Computed values

- a Si vacancy near the interface of SiO2 on 4H-SiC(1-100), 5.5 Å into the 4H-SiC from interface 1, at a site bonded to 4 C: TASK (remark: one site in one model; a metastable level in HSE06; the defect moves or rebonds away from this site; the same calculation in HSE06 missed its lab check) defect level (+1/-1) above EV of 4H-SiC 1.45 eV